Calculated properties

rutile-type VF2, +1% biaxial strain in the (001) plane; MACE-MPA-0 (machine-learned potential) (remark: without LO-TO splitting); highest zone-center phonon frequency 416 cm-1
BaMgHfZrO6 (Pmmm); MACE-MPA-0 (machine-learned potential); formation energy -3.05 eV/atom
Au2AlPbO4 (P-6m2), +3% biaxial strain in the (0001) plane, other dimensions held; GGA-PBE; density of states within about 0.4 eV of the Fermi level 0.257 states/eV per atom; mean in-plane stress, positive in tension 5.141 GPa
Nb2CB (R-3m); GGA-PBEsol; calculated band gap 0.00 eV
ZrGeSiO6 (P2); r²SCAN (remark: doubtful); hole mass (harmonic mean over directions) 2.633 m_e
Hg2Cd2SeSTe2 (Pmm2), +1% biaxial strain in the (001) plane; LDA; lattice constant a 4.425 Å; lattice constant b 17.73 Å; lattice constant c 6.062 Å; density 6.929 g/cm³; mean distance to the nearest neighbour 2.633 Å; shortest distance from Hg to its first shell of neighbours 2.591 Å
Ca2Ir2O5 (Pbam); GGA-PBEsol; formation energy -1.63 eV/atom
Li2As3 (C2/m), on the lattice of Li2P3; GGA-PBE; mean distance to the nearest neighbour 2.337 Å; mean distance from the As site to its first shell of neighbours 2.384 Å